Calculated properties

When double perovskite La2MgO6Pt (temperature: 900, carriers: electrons, doping: 19) is calculated with r2SCAN's bands with HSE06's correction to the gap (with spin-orbit coupling), the computed E_gap with SO coupling is 3.87 eV.

When CeHf7O16 in P1 is calculated with hybrid DFT (HSE06), the computed E_gap with SO coupling is 3.74 eV, the mass density is 9.94 g cm⁻³ and the decomposition energy (negative if stable) is 44 meV per atom.